First-principles data

## wurtzite ZnO [P63mc], nearest-neighbor Ag_Zn–In_Zn pair, charge +1, spin 1/2, about C1 symmetry, nucleus: Zn with 4 O at 1.95 to 1.99 Å, 3.05 Å from the atom with the most spin
PBEsol on HSE06 geometries results
remark: the isotropic part lacks core polarization
⁶⁷Zn isotropic hyperfine interaction A_iso: -5.16 MHz
⁶⁷Zn anisotropic hyperfine constant b (A∥ = a + 2b): 1.26 MHz